Calculated properties

## In6NAs5 (Cm), neutral missing As atom (site 2 of 3), 36-atom supercell, elemental reference states
LDA results
remark: doubtful: it includes the strain energy of another functional's geometry
formation energy E_f: 2.09 eV

## CrTa3 (P4/mmm), neutral missing Ta atom (13-fold site), 32-site supercell, μ_Cr at the Cr-rich limit
PBEsol results
formation energy E_f: 3.69 eV

## Ga4Co2Zr3 (P-6), neutral Ga-on-Co antisite defect (next to 3 Ga and 6 Zr), 27-atom supercell, elemental reference states
HSE06 results
remark: doubtful: it includes the strain energy of another functional's geometry
formation energy E_f: -0.92 eV

## MoV2TiO10 (P4), neutral F at an interstitial site, 28-atom supercell, elemental reference states
PBEsol results
remark: doubtful
formation energy E_f: -0.75 eV

## Ag12InSn3 (P4/mmm), neutral Sn vacancy (site 2 of 2), 32-atom cell, from the pure elements
MS-PBEl results
remark: doubtful: it includes the strain energy of another functional's geometry
formation energy E_f: 0.92 eV

## AgCsPSe3 (P21/c), neutral missing Se atom (site 2 of 3), 24-atom supercell, elemental reference states
rev-vdW-DF2 results
remark: doubtful: it includes the strain energy of another functional's geometry
formation energy E_f: 0.81 eV

## Fe7Ni (I4/mmm), neutral Ni vacancy, 32-atom cell, Fe-rich
r2SCAN results
formation energy E_f: 2.11 eV

## PtRhY (Imma), neutral Y-on-Pt antisite defect, 36-atom supercell, elemental reference states
rev-vdW-DF2 results
remark: doubtful: it includes the strain energy of another functional's geometry
formation energy E_f: 1.84 eV

## Ga4NP2As (Pmm2), neutral missing As atom, 32-atom supercell, elemental reference states
AM05 results
remark: doubtful: it includes the strain energy of another functional's geometry
formation energy E_f: 2.10 eV

## BeCdZn2S4 (R3m), neutral Zn-on-Be antisite, 32-atom cell, from the pure elements
r2SCAN results
formation energy E_f: 0.07 eV

## Sc6O (P-31m), neutral missing Sc atom, 28-site supercell, μ_Sc at the Sc-rich limit
WC results
remark: doubtful: it includes the strain energy of another functional's geometry
formation energy E_f: 2.40 eV

## Fe3RuSr4O12 (P4/mmm), neutral missing Fe atom (site 1 of 3), 40-atom supercell, elemental reference states
r2SCAN+rVV10 results
formation energy E_f: 5.97 eV

## Al3VZr2 (R-3m), neutral missing Zr atom, 24-atom supercell, elemental reference states
LDA results
remark: doubtful
formation energy E_f: 3.13 eV

## Ga8P7As (R3), neutral missing Ga atom (site 4 of 4), 32-atom supercell, elemental reference states
PET-OMat-S+D3(BJ) (machine-learned potential) results
formation energy E_f: 2.61 eV

## orthorhombic PbCsCl3 (Pnma), neutral missing Cl atom (site 1 of 2), 40-atom supercell, elemental reference states
PBEsol results
remark: doubtful
formation energy E_f: 3.19 eV

## RhCoNi4Al6 (Pmm2), neutral Co-on-Al antisite (next to 6 Al, 2 Co, 4 Ni and 2 Rh), 24-atom cell, from the pure elements
HSE06 results
remark: doubtful: it includes the strain energy of another functional's geometry
formation energy E_f: 1.19 eV

## CoZr3Si3 (C2/m), neutral missing Zr atom (10-fold site), 42-atom supercell, elemental reference states
PBEsol results
formation energy E_f: 3.92 eV

## Ga2CoTi6 (P-62m), neutral missing Ti atom (13-fold site), 27-atom supercell, elemental reference states
r2SCAN+rVV10 results
formation energy E_f: 2.81 eV

## Cd2SeTe (Pm), neutral missing Cd atom (site 4 of 6), 24-atom supercell, elemental reference states
MACE-MPA-0 (machine-learned potential) results
formation energy E_f: 1.90 eV

## Ga5In2As5Sb2 (Cm), neutral missing In atom (next to 3 As and 1 Sb), 42-atom supercell, elemental reference states
r2SCAN results
formation energy E_f: 3.10 eV

## ZnCd3Se2Te2 (Pm), neutral missing Cd atom (site 3 of 3), 32-atom supercell, elemental reference states
SOGGA results
remark: doubtful: it includes the strain energy of another functional's geometry
formation energy E_f: 2.71 eV

## SiGe (R3), neutral Ge-on-Si antisite defect (next to 4 Ge), 32-site supercell, μ_Ge at the Ge-rich limit
PET-MAD-S 1.6 (machine-learned potential) results
formation energy E_f: 0.35 eV

## AgF3 (Im-3), neutral Cu at an interstitial site, 32-site supercell, μ_F at the F-rich limit
HSE06 results
remark: doubtful: it includes the strain energy of another functional's geometry
formation energy E_f: -6.04 eV

## V2ZnN (R-3m), neutral V-on-Zn antisite, 28-atom cell, from the pure elements
r2SCAN results
formation energy E_f: -0.22 eV